DFT results

Ti6Ga2C (P4/mmm) by PET-OMat-S (machine-learned potential) -> formation enthalpy -0.50 eV per atom
VAu$_{6}$Cu (P4/mmm) by rMS-RPBEl (remark: doubtful: it includes the strain energy of another functional's geometry) -> formation enthalpy -0.05 eV per atom
Bi$_{2}$AsSe$_{2}$ (C2/m) by rev-vdW-DF2 -> formation enthalpy -0.23 eV per atom
InGa$_{4}$N$_{3}$Sb$_{2}$ (Imm2) by r²SCAN -> formation enthalpy -0.08 eV per atom
Zn7S3Te4 (R3m) by BEEF-vdW (remark: doubtful: it includes the strain energy of another functional's geometry) -> formation enthalpy -0.56 eV per atom
Hf$_{2}$TaVGe$_{2}$ (Immm) by MACE-MPA-0 (machine-learned potential) -> formation enthalpy -0.59 eV per atom
Ba$_{2}$HfGeO$_{6}$ (P4/mmm) by LDA -> formation enthalpy -3.22 eV per atom
Mn$_{5}$Sn$_{2}$Si (Cmmm) by PET-OMat-S (machine-learned potential) -> formation enthalpy 0.10 eV per atom